Calculated properties

## LiLa2NbO6 (P21/c), (010) surface, 8.6 Å film
DFT-HSE06 results
theoretical energy band gap: 4.78 eV

## Y$_4$Rh$_2$Au, (10$\bar{1}$1) thin film, approximately 12 Å thick, indexed in the ordered unit cell, with La on the outermost Y sites
DFT-PBEsol results
theoretical energy band gap: 0.00 eV

## Pt12Al3Ga (P-42m)
BEEF-vdW results
remark: doubtful: it includes the strain energy of another functional's geometry
E$_{mix}$ (ref. Pt$_3$Al and Pt$_3$Ga, both I4/mcm): -0.156 meV/atom

## monoclinic WMoSSe$_3$ (Pm), 2D form, number of layers: 2
r²SCAN+D3(BJ) results
cleavage energy: 0.47 J m-2

## SrB2C2, (100) film, about 8 Å thick ({110} on the underlying tetragonal axes), with Al for the outermost B
DFT-r2SCAN results
theoretical energy band gap: 0.00 eV

## triclinic ZrReSe$_4$ (P$\bar{1}$), neutral Se self-interstitial, pure-element reservoirs, 36-atom supercell
PET-OMat-S (machine-learned potential) results
remark: doubtful: it includes the strain energy of another functional's geometry
defect formation enthalpy ΔH$_f$: 1.85 eV

## TaMo3C2N2 (P-6m2), (11-20) surface, 5.8 Å film
DFT-r2SCAN results
surface energy per unit area: 2.98 J m-2

## rhombohedral Ta$_2$VN$_3$ (R32)
optB86b-vdW results
formation enthalpy: -1.36 eV per atom